amorphous Ga2O3, O atom (bonded to 3 Ga; 3.91 Å from the defect) at interstitial H (charge +1; as a hydroxyl; nearest metals Ga at 2.4 Å, Ga at 2.5 Å, Ga at 2.6 Å, Ga at 2.7 Å and Ga at 3.2 Å) / DFT-r2SCAN (remark: not checked against measurements; a learned potential made the glass; without the cell's charged background, about 0.2 eV higher per unit of positive charge; with the core hole its sign may differ) / initial-state O 1s binding energy relative to the average for oxygen in the defect-free film -0.46 eV / O 1s binding energy shift without final-state effects, relative to the same atom in the absence of the defect -0.03 eV
heavily Ga-doped In2O3 (Ia-3) with 1.56% substitution on the In sublattice (4.8×10²⁰ cm⁻³), ordered array of neutral impurities, 6 nearest-neighbor O, pure host's r2SCAN lattice, local symmetry -3, spin-orbit coupling neglected / TASK on r2SCAN geometries (remark: not checked against measurements; another form is close in energy, and other methods may prefer it) / shift of the valence band maximum on doping, referenced to the host atomic cores 0.008 eV / spectral weight retained by the valence band edge 99 % / gallium character of the valence band edge 0.1 % / energy shift of the bottom of the conduction band on doping, with the cores of the host atoms lined up -0.006 eV / retained spectral weight at the conduction band minimum (CBM) 100 % / percentage contribution of gallium to the conduction band minimum (CBM) 0.9 %
YRuGa3 (Pm-3m), r2SCAN structure / LAK / areal ballistic conductance for transport normal to the (001) plane 0.355 ×10¹⁵ S/m² / areal ballistic conductance for transport normal to the (110) plane 0.332 ×10¹⁵ S/m² / areal ballistic conductance for transport normal to the (111) plane 0.327 ×10¹⁵ S/m²
ferroelectric Pca21-phase Hf0.25Zr0.75O2 with uncompensated V_O (6.25% of O sites), zero stress, single Zr24Hf8O60 SQS cell, homogeneous polarization switching with polar and spacer layers interchanged / DFT-r2SCAN (remark: not checked against measurements; an electronic state is unsure) / energy offset of the reversed-polarization state from the starting state, without dopant migration 17.3 meV per formula unit
InGaZnO4 (P2/m), interstitial F, with its cations ordered, in its lowest form at each charge / DFT-HSE06 (remark: the supercell may bias an open shell's anisotropy; not checked against measurements) / ΔE^f (q = 0, hydrostatic, ΔV/V_0 = -1.5%) 169 meV / ΔE^f (q = 0, hydrostatic, ΔV/V_0 = +1.5%) -170 meV / E_form(ε_biax = -2%) − E_form(ε_biax = 0), (001) plane, q = 0 356 meV / E_form(ε_biax = +2%) − E_form(ε_biax = 0), (001) plane, q = 0 -327 meV / ΔE_f (q = 0) at -1% strain under uniaxial stress along [100] 45 meV / ΔE_f (q = 0) at +1% strain under uniaxial stress along [100] -44 meV
hexagonal Al0.75Sc0.25N (layered, basal planes fixed flat) with site occupancies of 2.08% Zn (cation) and 2.08% O (anion), σ = 0, single SQS configuration, Al35Sc12ZnN47O / DFT-r2SCAN (remark: not checked against measurements) / energy above the wurtzite phase 132.8 meV per formula unit
CHCHCC* → CHCHC* + C* on the Mo/N-terminated β-Mo2N(001) surface / optB88-vdW//rev-vdW-DF2 (remark: not checked against measurements) / reaction energy for separately adsorbed reactants and products -0.25 eV
densified amorphous SiO2, one H2O molecule, at one cell's lowest site, centred 2.16 Å from the nearest atom of the undisturbed glass, closest contact H to O 1.71 Å, at rest / r2SCAN+rVV10 (remark: the glass is a bond-switching model) / net molecular charge (Bader) -0.02 e / bond length (maximum over the molecule's bonds) 0.988 Å / largest single-atom displacement of the glass network 0.21 Å / glass strain energy 1.01 eV
the gas-phase dissociation SnH2(NCMe)⁺ → SnH2 + MeCN⁺, NCMe: acetonitrile / ωB97M-V//ωB97X-D3(BJ) (remark: not checked against measurements) / dissociation energy at 0 K 5.43 eV
hexagonal AgLuPb (#189), r2SCAN-relaxed structure / DFT-r2SCAN / areal ballistic conductance for transport normal to the (0001) plane 0.112 ×10¹⁵ S/m² / areal ballistic conductance for transport normal to the (10-10) plane 0.0652 ×10¹⁵ S/m² / areal ballistic conductance for transport normal to the (11-20) plane 0.0648 ×10¹⁵ S/m² / areal ballistic conductance for transport normal to the (10-11) plane 0.104 ×10¹⁵ S/m²
wurtzite gallium(III) nitride, silicon-on-nitrogen substitution (Si_N), M_tot = 0 μ_B at q = +5, M_tot = 1 μ_B at q = +4 / DD-r2SCAN (remark: it has rearranged away from the named sites; one charge is never the lowest (negative U); the same atoms are lower as another defect; an unsure charge correction) / configuration-coordinate difference ΔQ between the q = +5 and q = +4 equilibrium geometries 5.97 amu^½ Å / largest single-atom relaxation between charge states +5 and +4 0.57 Å
CoSi2(111) (bare, Si-Co-Si termination), surface Co atom (bonded to 7 Si, and to Si of the adsorbate; 0.5 Å below the adsorbate-free surface's top heavy atom) beside reacted SiH2I2 (split into SiH2 (on Co and Si) and 2 × I (on Co and Si)), surface concentration Γ = 0.91 nm⁻² / PBEsol ΔSCF on r2SCAN+rVV10 geometries (remark: its lab check passed, but had no case like this; other products may be lower) / Co 2p3/2 relative binding energy (substrate line set to zero) 0.00 eV
Si–N bond cleavage in the silicon nitride cluster model Si(NH2)3-NH2 by two HF molecules in aqueous solution, with 3 extra water molecules treated explicitly, 1 mol L⁻¹ preassembled etchant, via an associative pathway / ωB97M-V/SMD//B3LYP-D4 (remark: this method missed its lab check; ωB97M-V's Si-N barriers are far below those from measured etch rates) / maximum Gibbs energy rise from the reactants or any minimum to a later transition state at 25 °C 40.4 kJ mol⁻¹ / log10 of the pseudo-first-order Eyring rate constant per bond in s⁻¹ at 25 °C and 1 mol/L preassociated etchant 5.7
bare ruthenium(0001), reaction Ru(chd)(CO)3 → Ru(chd)(CO)2* + CO* (Ru(chd)(CO)3 = tricarbonyl(1,3-cyclohexadiene)ruthenium) at a full inhibitor layer of (dimethylamino)trimethylsilane (bound by SiMe3(NMe2) → SiC5H14N* + ½ H2; 1.9 per nm²), surface cell area 1.57 nm², p = 10 Pa / transition-state theory on r2SCAN+rVV10 (remark: not checked against measurements; from a constrained structure, not a true saddle; the inhibitors move aside, over an unknown barrier; the rate leaves out the wait in a deeper state, so may be far too fast; the top may be a constrained point on the way into the layer; with estimated vibrations) / log10 of the pre-exponential factor for the reaction from the adsorbed state in s⁻¹ at 250 °C 12.0 / log10 of the first-order rate constant for reaction of the adsorbed species, in s⁻¹, at 250 °C 12.3 / log10 of the rate constant of the reverse reaction in s⁻¹ at 250 °C -13.2 / lg of the reactive collision probability at the surface at 250 °C -1.9
the transition state of the gas-phase protolysis PtCl2(CO)2 + CH3CH(CH3)OH → Pt(CH3CH(CH3)O)Cl(CO)2 + HCl, singlet path, step 2 of 2 / ωB97X-D3(BJ) / magnitude of the imaginary wavenumber 23 cm^-1 / total Hirshfeld charge of the reactant 1 fragment 0.10 e
Mo(110)/a-Al2O3/Mo(110) stack with 6.2 extra O atoms per nm², O atom (bonded to 1 Al at 1.83 Å and 4 Mo at 2.21 to 2.54 Å; 1.2 Å outside the electrode's outer plane) in a stack / LAK ΔSCF on r2SCAN geometries (remark: atoms' shifts narrowly missed their lab check; one small model of the interface; the stack has a lower, rebuilt form; the oxide's binding energies are probably too high) / O 1s XPS peak position in binding energy (E_F = 0, calibrated to one measured peak) 530.76 eV
amorphous Al2O3 with 7.2 OH per nm², MoO2Cl2 adsorbed on a full inhibitor layer of (diethylamino)trimethylsilane (bound by SiMe3(NEt2) + H* → SiC3H9* + C4H11N; 2.7 per nm²), 1.11 nm² cell, gas at 10 Pa / transition-state theory on ωB97M-V//r2SCAN+rVV10 (remark: not checked against measurements; one patch of a glass that a learned potential made; the slab has a lower form; with estimated vibrations) / log10 of the equilibrium fractional coverage by the intact molecule at 400 °C, ignoring reactions -9.6
a-InGaZnO (In:Ga:Zn = 1:1:4), Zn atom (bonded to 4 O; 2.55 Å from the defect) at an O vacancy holding one H (charge +1; as H on metal; the missing O was bonded to 4 Zn; nearest metals Zn at 2.1 Å, Zn at 2.3 Å, Zn at 2.4 Å, Zn at 2.6 Å and Zn at 3.3 Å) / DFT-r2SCAN (remark: such values missed their lab check; a learned potential made the glass; includes a lasting rearrangement of the glass) / ⁶⁷Zn quadrupole coupling C_Q (eQV_zz/h) 19.7 MHz / EFG asymmetry parameter η 0.14
hexagonal boron nitride, carbon-on-nitrogen substitution (C_N) / r2SCAN+rVV10 / Bader charge of the C atom in charge state 0 -2.21 e / Bader charge of the C atom in charge state -1 -2.67 e
AlMe2Cl adsorbed on the bare GaP(110) surface, undissociated, 0.80 molecules/nm² / r2SCAN+rVV10 / adsorbate net charge from Bader analysis 0.07 e / vacuum-level change caused by the adsorbate -0.04 eV
clean (100)-oriented MgO surface, Si atom (bonded to 3 H and N, and to O of the surface) of intact adsorbed SiH3(NiPr2), surface concentration Γ = 0.71 nm⁻² / r2SCAN on r2SCAN+rVV10 geometries / ground-state q_Bader(Si) 2.88 e / net Bader charge of the core-ionized silicon atom, core-hole charge included 2.33 e / Bader electron gain ΔN of the adsorbate in response to core ionization (overestimates the transferred charge) 0.28
monoclinic (P21/c) Hf0.5Zr0.5O2 with Ge on 18.8% of the cation sites, stress-free, one quasi-random Hf13Zr13Ge6O64 cell / DFT (LDA) (remark: not checked against measurements; the monoclinic phase is strongly distorted) / short lattice constant of the pseudocubic cell 5.022 Å / length of the middle pseudocubic axis 5.032 Å / longest pseudocubic axis 5.288 Å
gas-phase dissociative electron attachment e⁻ + Sn(OH)(acac) → Sn(OH)⁻ + acac, acac: acetylacetonato / r2SCAN-D4//ωB97X-D3(BJ) (remark: not checked against measurements) / thermodynamic energy threshold E_thr at 0 K 2.93 eV
splitting of CHNH* into CH* + NH* on the mixed aluminum/rhodium-terminated RhAl(110) surface / r2SCAN+rVV10//rev-vdW-DF2 (remark: the same calculation in rev-vdW-DF2 missed its lab check) / E_TS − E_IS, with the adsorbed reactant as initial state 1.48 eV
Al–Al pair (neutral atoms, isolated), b = 0 trajectory on the lowest electronic state found, as a function of relative translational energy / scalar-relativistic PBE0 (remark: not checked against measurements) / minimum approach distance at an energy of 1000 eV 0.3667 Å / minimum approach distance at an energy of 3000 eV 0.2256 Å
θ-CuAl2 with Cl substituted on Al sites at the (112)[1-10] symmetric tilt grain boundary, one solute per 0.83 nm² of boundary area / RPBE (remark: not checked against measurements; the solute relaxes over 1 Å off that site) / solute binding energy at the most stable site relative to a substitutional site in bulk CuAl2, negative if bound -0.83 eV
regular Al–O bond near the interface between amorphous SiO2 and amorphous Al2O3 on top of it, 0.6 Å into the amorphous Al2O3 from interface 1, total charge 0, reaction: Al-O + H2 → Al-H + H-O / r2SCAN + transition-state theory with a kT/h prefactor (remark: one path at one site in one model; not checked against measurements) / log10 of the ZPE-corrected forward rate constant in s⁻¹ at 125 °C -12.7 / log10 of the ZPE-corrected forward rate constant in s⁻¹ at 400 °C -2.0 / base-10 logarithm of the reverse rate constant (s⁻¹) including zero-point energy at 125 °C 5.7 / base-10 logarithm of the reverse rate constant (s⁻¹) including zero-point energy at 400 °C 8.9
cubic Al3Sc (scandium trialuminide) (#221), isolated 1.02 nm thick (100) slab, 5 atomic layers thick, Al-terminated top and bottom, top side covered with 6 ordered Cl adatoms per nm² / DFT-r2SCAN / electronic density of states D(E_F) per atom of the conducting material 0.265 states/(eV atom)
V_O–H complex near the Si(001)/Si4O5N2 interface, a-Si4O5N2 side of interface 1, d = 0.3 Å / TASK (remark: one site in one model; its depth differs with its charge; the same calculation in HSE06 missed its lab check) / 0/-1 trap level above the silicon valence band edge 0.61 eV
gaseous TiCl3, name: titanium trichloride / ωB97X-D3(BJ) / ZPE 0.105 eV
a-InGaZnO (In:Ga:Zn = 1:3:6), Zn atom (bonded to 4 O; 3.08 Å from the defect) at interstitial H (charge +1; as a hydroxyl; nearest metals Zn at 2.5 Å, Zn at 2.5 Å, In at 2.7 Å, Ga at 2.9 Å and Zn at 3.0 Å) / DFT-r2SCAN (remark: such values missed their lab check; a learned potential made the glass; the structure isn't a minimum in HSE06) / ⁶⁷Zn quadrupole coupling C_Q (eQV_zz/h) 34.0 MHz / EFG asymmetry parameter η 0.60
bare Mo(110), tricarbonyl(cycloheptatriene)molybdenum adsorbed on a full inhibitor layer of ethanol (bound by EtOH → C2H5O* + ½ H2; 5.9 per nm²), less one molecule per cell,, 1.54 nm² cell / r2SCAN+rVV10 (remark: not checked against measurements; it binds more strongly between the inhibitors; the reference layer relaxed to a lower form) / adsorption energy for molecular (undissociated) adsorption, negative if favorable -0.61 eV